HfZrO4 (space group Pc), defect pair of an Al substitutional on Hf and a F substitutional on O, polar orthorhombic phase, Hf and Zr in alternate (001) planes, charge +1, spin 1/2, on the O site with 2 Hf and 1 Zr at a mean 2.11 Å, about C1 symmetry, nucleus: Zr with 7 O at 2.02 to 2.43 Å, 2.43 Å from the atom with the most spin / PBEsol on HSE06 geometries (remark: a lower, rearranged state exists; the isotropic part is numerically unsure by about 3 MHz; the isotropic part lacks core polarization) / isotropic ⁹¹Zr hyperfine coupling a 6.74 MHz
m-ZrO2, Co substitutional on Zr, charge -1, spin 2, about C1 symmetry, nucleus: Zr with 7 O at 2.05 to 2.29 Å, 3.82 Å from the atom with the most spin / DFT-HSE06 (remark: hardly checked against measurements for such a metal; the isotropic part is numerically unsure by about 3 MHz; the isotropic part lacks core polarization) / isotropic ⁹¹Zr hyperfine coupling a -5.32 MHz